Calculated properties

amorphous In2O3 (a-In2O3), O atom (bonded to 3 In; 3.61 Å from the defect) at an O vacancy with one H 2.5 Å away (charge -1; as H on metal; the missing O was bonded to 3 In; the metals nearest to the vacant site are In at 1.7 Å, In at 2.0 Å, In at 2.5 Å, In at 3.3 Å and In at 4.0 Å)
functional: LAK on r2SCAN geometries
remark: such values missed their lab check; a learned potential made the glass; it may ionize in a larger cell; metals trap two of the electrons, and in HSE06 such forms are almost never as stable as charge +1
¹⁷O QCC (C_Q): 3.15 MHz